compound	symmetry	case	functional	result
YScInN3	P3m1	-	DFT (LDA)	lattice constant a 3.298 Å; lattice constant c 7.882 Å; density 6.502 g/cm³; mean distance to the nearest neighbour 2.288 Å
PdCo11	Pmm2	at 10 GPa	DFT-PBEsol	lattice constant a 2.464 Å; lattice constant b 11.86 Å; lattice constant c 4.250 Å; density 10.10 g/cm³; mean distance to the nearest neighbour 2.394 Å; mean distance from the Pd site to its 12 nearest neighbours 2.487 Å
KCuH3	I4/mcm	-	DFT-PBE	lattice constant a 5.891 Å; lattice constant c 7.022 Å; density 2.880 g/cm³; mean distance to the nearest neighbour 1.849 Å; shortest distance from H to its first shell of neighbours 1.573 Å; longest distance from H to its first shell of neighbours 1.756 Å
ordered Hf0.5Zr0.5O2	R-3m	at 8 GPa	DFT-PBEsol	lattice constant a 3.537 Å; lattice constant c 17.33 Å; density 8.850 g/cm³; mean distance to the nearest neighbour 2.162 Å; shortest distance from O to its first shell of neighbours 2.158 Å; longest distance from O to its first shell of neighbours 2.175 Å
Na6SbBi	P-6m2	-	DFT-PBE	lattice constant a 5.424 Å; lattice constant c 9.652 Å; density 3.165 g/cm³; mean distance to the nearest neighbour 3.158 Å
Rb2V2Zn5Sb2	Cmcm	-	DFT-PBE	lattice constant a 10.67 Å; lattice constant b 9.164 Å; lattice constant c 12.22 Å
ordered W0.25Mo0.75S2	Pmm2	+1.5% biaxial strain parallel to (010)	PBE+D3(BJ)	lattice constant a 3.197 Å; lattice constant b 12.03 Å; lattice constant c 5.538 Å; density 5.680 g/cm³; mean distance to the nearest neighbour 2.410 Å; shortest distance from W to its first shell of neighbours 2.408 Å
V6CN5	P2/m	+1% biaxial strain in the (001) plane	DFT-r2SCAN	lattice constant a 5.087 Å; lattice constant b 2.932 Å; lattice constant c 7.092 Å; density 6.087 g/cm³; mean distance to the nearest neighbour 2.041 Å; shortest distance from N to its first shell of neighbours 2.053 Å